Calculated properties

Formula, System, Theory, Remark, Result
reaction SiF₃(SiH₂SiH₃) + H₂O → SiF₃(OH) + Si₂H₆ in aqueous solution, "non-ionized species at 1 mol·L⁻¹ in pure water, solvent not modeled explicitly", DLPNO-CCSD(T)/CBS//B3LYP-D4 plus ωB97M-V/SMD solvation, checked against only a few measurements, change in Gibbs energy on reaction at 25 °C -117.1 kJ/mol
amorphous HfO2 with 6.7 OH per nm², "band of the Hf-O stretch of OH bonded to Hf (2 modes per cell), 1.2 nm² cell", DFT (PBEsol), "not checked against measurements; one small patch, and a learned potential made the glass", per-cell infrared absorption intensity for light polarized normal to the surface 41 km/mol